According to r2SCAN+rVV10, Ag$_2$GeS$_3$TeZn (P1) has a total magnetic moment per atom of 0.00 μ_B/atom.

According to r2SCAN, Zn8PdSc15O32 (C2/m) has a V/N of 11.8 Å³/atom.

At the r2SCAN level, the pyrochlore lanthanum stannate (3 3 1) surface (remark: may be polar) shows a specific surface energy of 1.45 J m-2.

According to r2SCAN+rVV10, the $\mathrm{V_{Te}}^{0}$ defect in InNaTe$_2$ (I4/mcm) has a net moment change per monovacancy (ΔM$_{vac}$) of 0.00 Bohr magnetons.

At the r2SCAN level, the CoMgSi$_2$ (0 1 0) surface (Cmcm) (without spin polarization) shows a specific surface energy of 1.36 J m-2.

According to r2SCAN, Ga$_4$Mg$_2$Y (C2/c) has a D$_{calc}$ of 4.95 g/cc, a formation energy with respect to competing phases of 42 meV per atom, an energy of cohesion of 3.09 eV per atom and a N(E$_F$) of 0.41 per eV per atom.

At the r2SCAN level, B$_2$FGdO$_4$ (P2$_1$/c) shows a maximum atomic magnetic moment μ$_{max}$ of 6.84 Bohr magnetons, a magnetization of 0.00 T and a magnetic energy difference ΔE = E$_{other}$ − E$_{FM}$ (lowest-energy other order) of -1 meV per magnetic atom.

At the HSE06, with r2SCAN's spin-orbit correction level, Rb2PtTe2 (Immm) (light: sun, lifetime: 1, gap: HSE06, bands: semilocal) shows a calculated bandgap of the PV cell absorber of 1.66 eV.

At the PBEsol level, the O$_{13}$Ti$_{10}$ (1 0 $\bar{1}$) surface (C2/m) shows a specific surface energy of 1.22 J m-2.

At the HSEsol level, BiCl$_5$K$_2$ (Pnma) shows a calculated band gap E$_g$ of 4.38 eV.

At the derived from a search for surface states (r2SCAN) level, chalcopyrite AIS (I$\bar{4}$2d) (remark: may differ on a face or cut of like energy) shows a semi-local surface gap normalised to the bulk value, E$_g$,surf/E$_g$,bulk of 100 %.

According to r2SCAN, Ca$_{16}$NiO$_{32}$Si$_7$ (P1) has a formation energy from the elements of -3.16 eV per atom.

According to r2SCAN, AgTiZr (P4/nmm) has a total magnetic moment per atom of 0.00 μ_B/atom.

At the r2SCAN level, Ge$_2$Re (C2/m) shows a calculated band gap E$_g$ of 0.00 eV.

According to r2SCAN+rVV10, cubic spinel zinc gallate has a DOS effective mass of electrons m$_{de}$ of 0.27 m_e, a m*$_{DOS}$,h of 13.06 m_e, a minimum interband spacing to the next-higher band over near-edge electron states of 3.50 eV, a smallest principal value of the conduction-band effective mass tensor of 0.27 m_e, an effective electron mass m$_n$* in the direction of largest mass of 0.27 m_e and an energy separation between the CBM and the opposite-spin conduction band edge of 0.00 eV.

At the HSE06 level, Ho$_6$O$_{12}$W (R$\bar{3}$) (remark: 4f levels left out) shows a calculated band gap E$_g$ of 4.44 eV.

At the r2SCAN level, MgIrO4 (Cmmm) shows an incompressibility of 165 GPa.

According to DD-r2SCANH with spin-orbit coupling, As$_4$S$_8$Si (F$\bar{4}$3m) has a calculated band gap E$_g$ of 1.61 eV.

At the r2SCAN level, Ag$_7$PS$_6$ (P2$_1$3) shows a DOS effective mass of electrons m$_{de}$ of 0.23 m_e, a m*$_{DOS}$,h of 9.43 m_e, a minimum interband spacing to the next-higher band over near-edge electron states of 0.56 eV, a smallest principal value of the conduction-band effective mass tensor of 0.24 m_e, an effective electron mass m$_n$* in the direction of largest mass of 0.24 m_e and an energy separation between the CBM and the opposite-spin conduction band edge of 0.00 eV.

At the HSE06 level, cubic zirconium vanadate (Pa$\bar{3}$) shows a calculated E$_g$ (direct) of 4.18 eV, a D$_{calc}$ of 2.88 g/cc and a formation energy with respect to competing phases of -75 meV per atom. Experiment gives it an optical gap of 2.05 eV (ceramic, 298 K, UV-vis absorption) and a density of 3.0223 g/cm³ (cubic, ceramic, 300 K, XRD Rietveld refinement).

According to HSE06, Ba$_3$C$_3$IrN$_3$ (P6$_3$/m) has a calculated E$_g$ (direct) of 1.72 eV.

At the r2SCAN+U level, GaIn$_{11}$O$_{48}$W$_{12}$ (Cmmm) shows an incompressibility of 216 GPa.

According to r2SCAN+rVV10, NaBa3SbO6 (R-3c) has a V/N of 16.4 Å³/atom.

At the r2SCAN level, the CaGa$_2$Pt$_4$ (2 2 1) surface (P4$_2$/mnm) shows a specific surface energy of 1.37 J m-2.

According to r2SCAN+rVV10, PdScSi (Pnma) has a V/N of 16.4 Å³/atom.

At the HSE06 level, defect chalcopyrite CdGa2S4 (I-4) shows a calculated E$_g$ (direct) of 3.30 eV and a calculated band gap in the presence of spin-orbit coupling of 3.28 eV. As measured, it has a smallest direct gap of 3.25 eV (thiogallate, 300 K, forbidden transition, optical) and a band gap of 3.44 eV (defect chalcopyrite, 298 K).

According to r2SCAN, AgGaHg$_2$Se$_4$ (I$\bar{4}$2m) has a V/N of 27.2 Å³/atom.

According to r2SCAN, Cu$_3$O$_{12}$Ru$_4$ (Im$\bar{3}$) has a formation energy from the elements of -1.02 eV per atom.

According to the study of doping limits (r2SCAN+rVV10, against HSE06's band edges), AgHg2AlTe4 (I-42m) has a depth of the n-type pinning level below the bottom of the conduction band of 0.13 eV and a lowest Fermi level attainable by p-type doping, referenced to the VBM of 0.31 eV.

At the r2SCAN, averaged at 300 K, over all directions level, Rb$_2$S$_3$Si (C2/m) shows a mean hole effective mass m$_h$* of 6.42 m_e.

At the r2SCAN level, Fe2Pt3Al (Cmmm) shows an energy cost of the most favourable interchange of two atoms of different species of -0.45 eV.

At the PBEsol level, MoSi (P4/nmm) shows a G-modulus of 155 GPa and a modulus of elasticity of 383 GPa.